DFT results

When hole-type charge carriers in orthorhombic RuTaP (#62) is calculated with HSE06 + spin-orbit coupling, the Seebeck coefficient at 600 K (doping 1e+18 per cm³) is -4 μV/K, the Seebeck coefficient at 600 K (doping 1e+19 per cm³) is -4 μV/K, the Seebeck coefficient at 600 K (doping 1e+20 per cm³) is -4 μV/K and the Seebeck coefficient at 600 K (doping 1e+21 per cm³) is -2 μV/K.

When holes in MgMo2O7 (P21) is calculated with HSE06 + spin-orbit coupling (remark: The holes are so heavy that they may hop rather than move in bands, which the calculation assumes), the Seebeck coefficient at 600 K (doping 1e+18 per cm³) is 852 μV/K, the Seebeck coefficient at 600 K (doping 1e+19 per cm³) is 654 μV/K, the Seebeck coefficient at 600 K (doping 1e+20 per cm³) is 455 μV/K and the Seebeck coefficient at 600 K (doping 1e+21 per cm³) is 255 μV/K.

We ran HSE06 + spin-orbit coupling on mobile electrons in orthorhombic indium oxychloride (InOCl) (#59) and found that its Seebeck coefficient at 600 K (doping 1e+18 per cm³) is -448 μV/K, its Seebeck coefficient at 600 K (doping 1e+19 per cm³) is -254 μV/K and its Seebeck coefficient at 600 K (doping 1e+20 per cm³) is -94 μV/K.

We ran r2SCAN + spin-orbit coupling on mobile electrons in triclinic AlGaMgTe2Se2 (#1) and found that its Seebeck coefficient at 600 K (doping 1e+18 per cm³) is -518 μV/K, its Seebeck coefficient at 600 K (doping 1e+19 per cm³) is -325 μV/K, its Seebeck coefficient at 600 K (doping 1e+20 per cm³) is -171 μV/K and its Seebeck coefficient at 600 K (doping 1e+21 per cm³) is -72 μV/K.

When holes in BaHf(BO3)2 (R-3c) is calculated with HSE06 + spin-orbit coupling, the Seebeck coefficient at 600 K (doping 1e+18 per cm³) is 739 μV/K, the Seebeck coefficient at 600 K (doping 1e+19 per cm³) is 540 μV/K, the Seebeck coefficient at 600 K (doping 1e+20 per cm³) is 343 μV/K and the Seebeck coefficient at 600 K (doping 1e+21 per cm³) is 152 μV/K.

When hole-type charge carriers in 3R-calcium digermanide is calculated with r2SCAN + spin-orbit coupling (remark: The undoped crystal's own electrons and holes change the coefficient by 10 μV/K or more up to 10²⁰ per cm³ at 300 K, up to 10²⁰ at 600 K and up to 10²⁰ at 900 K, and the second set's often at heavier doping and lower temperature too. Those values, of which some even have their sign reversed, hang on the overlap, and on giving electrons and holes the same relaxation time. r2SCAN can close a real gap), the Seebeck coefficient at 600 K (doping 1e+18 per cm³) is -41 μV/K, the Seebeck coefficient at 600 K (doping 1e+19 per cm³) is -41 μV/K, the Seebeck coefficient at 600 K (doping 1e+20 per cm³) is -38 μV/K and the Seebeck coefficient at 600 K (doping 1e+21 per cm³) is 16 μV/K.

We ran HSE06 + spin-orbit coupling on hole-type charge carriers in tetragonal magnesium indium telluride (MgIn2Te4) (#82) and found that its Seebeck coefficient at 600 K (doping 1e+18 per cm³) is 590 μV/K, its Seebeck coefficient at 600 K (doping 1e+19 per cm³) is 393 μV/K, its Seebeck coefficient at 600 K (doping 1e+20 per cm³) is 207 μV/K and its Seebeck coefficient at 600 K (doping 1e+21 per cm³) is 72 μV/K.

When mobile electrons in monoclinic Ag2SeF6 (#12) is calculated with HSE06 + spin-orbit coupling, the Seebeck coefficient at 600 K (doping 1e+18 per cm³) is -702 μV/K, the Seebeck coefficient at 600 K (doping 1e+19 per cm³) is -505 μV/K, the Seebeck coefficient at 600 K (doping 1e+20 per cm³) is -314 μV/K and the Seebeck coefficient at 600 K (doping 1e+21 per cm³) is -153 μV/K.

We ran r2SCAN + spin-orbit coupling on mobile electrons in trigonal ScLaTeO6 (#163) and found that its Seebeck coefficient at 600 K (doping 1e+18 per cm³) is -700 μV/K, its Seebeck coefficient at 600 K (doping 1e+19 per cm³) is -503 μV/K, its Seebeck coefficient at 600 K (doping 1e+20 per cm³) is -314 μV/K and its Seebeck coefficient at 600 K (doping 1e+21 per cm³) is -160 μV/K.

When mobile electrons in triclinic SrGa2P4O14 (#2) is calculated with HSE06 + spin-orbit coupling, the Seebeck coefficient at 600 K (doping 1e+18 per cm³) is -494 μV/K, the Seebeck coefficient at 600 K (doping 1e+19 per cm³) is -299 μV/K and the Seebeck coefficient at 600 K (doping 1e+20 per cm³) is -125 μV/K.

We ran r2SCAN + spin-orbit coupling on holes in Ge2O3 (R-3) and found that its Seebeck coefficient at 600 K (doping 1e+18 per cm³) is 544 μV/K, its Seebeck coefficient at 600 K (doping 1e+19 per cm³) is 347 μV/K, its Seebeck coefficient at 600 K (doping 1e+20 per cm³) is 165 μV/K and its Seebeck coefficient at 600 K (doping 1e+21 per cm³) is 74 μV/K.

We ran HSE06 + spin-orbit coupling on mobile electrons in cubic cesium aluminate (CsAlO2) (#227) and found that its Seebeck coefficient at 600 K (doping 1e+18 per cm³) is -448 μV/K, its Seebeck coefficient at 600 K (doping 1e+19 per cm³) is -254 μV/K and its Seebeck coefficient at 600 K (doping 1e+20 per cm³) is -100 μV/K.

We ran HSE06 + spin-orbit coupling on hole-type charge carriers in monoclinic PtSr2TeO6 (#12) and found that its Seebeck coefficient at 600 K (doping 1e+18 per cm³) is 761 μV/K, its Seebeck coefficient at 600 K (doping 1e+19 per cm³) is 562 μV/K, its Seebeck coefficient at 600 K (doping 1e+20 per cm³) is 364 μV/K and its Seebeck coefficient at 600 K (doping 1e+21 per cm³) is 168 μV/K.

We ran HSE06 + spin-orbit coupling on hole-type charge carriers in orthorhombic BiCa3Sb (#59) and found that its Seebeck coefficient at 600 K (doping 1e+18 per cm³) is 476 μV/K, its Seebeck coefficient at 600 K (doping 1e+19 per cm³) is 284 μV/K, its Seebeck coefficient at 600 K (doping 1e+20 per cm³) is 125 μV/K and its Seebeck coefficient at 600 K (doping 1e+21 per cm³) is 36 μV/K.

We ran r2SCAN + spin-orbit coupling on hole-type charge carriers in rhombohedral Sb2TeS2 (#160) (remark: The undoped crystal's own electrons and holes change the coefficient by 10 μV/K or more up to 10¹⁸ per cm³ at 600 K and up to 10¹⁹ at 900 K, and the second set's often at heavier doping and lower temperature too. Those values hang on the gap, and on giving electrons and holes the same relaxation time. r2SCAN usually makes a gap too narrow. HSE06 gives these bands a gap of 0.70 eV) and found that its Seebeck coefficient at 600 K (doping 1e+18 per cm³) is 465 μV/K, its Seebeck coefficient at 600 K (doping 1e+19 per cm³) is 457 μV/K, its Seebeck coefficient at 600 K (doping 1e+20 per cm³) is 274 μV/K and its Seebeck coefficient at 600 K (doping 1e+21 per cm³) is 118 μV/K.

We ran r2SCAN + spin-orbit coupling on hole-type charge carriers in rhombohedral NdRbO2 (#166) and found that its Seebeck coefficient at 600 K (doping 1e+18 per cm³) is 885 μV/K, its Seebeck coefficient at 600 K (doping 1e+19 per cm³) is 687 μV/K, its Seebeck coefficient at 600 K (doping 1e+20 per cm³) is 489 μV/K and its Seebeck coefficient at 600 K (doping 1e+21 per cm³) is 292 μV/K.